## amorphous hafnium lanthanum oxide (La/(Hf+La) = 0.15)
r2SCAN+rVV10 results
remark: a learned potential made the glass
density: 8.938 g/cm³
Young's modulus: 141.622 GPa
mean coordination of the cations: 6.495
mean bond length: 2.173 Å
formation energy: -3.750 eV/atom

## a-NbSiTaOx (Nb:Si:Ta = 70:22:8)
r2SCAN+rVV10 results
remark: a learned potential made the glass
density: 4.126 g/cm³
Young's modulus: 73.955 GPa
mean coordination of the cations: 5.164
mean bond length: 1.893 Å
formation energy: -2.878 eV/atom